We ran r2SCAN ΔSCF on r2SCAN+rVV10 geometries on a surface Mo atom (bonded to 2 H and 10 Mo; 0.1 Å above the adsorbate-free surface's top heavy atom) beside reacted SiH3(NMe2) (split into C2H6NSi (on Mo) and 3 × H (on Mo)) on clean (110) surface of molybdenum (coverage 0.89 × 10¹⁴ cm⁻²) (remark: its lab check passed, but had no case like this; other products may be lower) and found that its Mo 3d5/2 core-level binding energy relative to EF (calibrated against one experimental peak) is 227.88 eV, its binding energy offset of the molybdenum 3d5/2 photoemission peak from the substrate's own peak is -0.02 eV, its initial-state contribution to the Mo 3d5/2 core-level shift relative to the substrate peak is 0.17 eV and its ΔBE_final(Mo 3d5/2) vs. substrate peak is -0.19 eV.